Computed values

Compound & Space group & Theory & Density [g/cc] & Decomposition energy (negative if stable) [meV per atom] & E$_{coh}$ [eV/atom] & DOS(E$_F$) [per eV per atom] \\
\hline
NaCa$_3$ZrSe$_5$ & P$\bar{1}$, #2 & r2SCAN+rVV10 & 4.27 & 67 & 4.68 & 0.09 \\